## O diffusion along the Σ3(111)[1-10] symmetric tilt GB in bcc Ta
RPBE results
remark: the same calculation in r2SCAN missed its lab check
ΔE for moving the solute from its most stable bulk Ta site to the segregation site (negative = downhill): -0.56 eV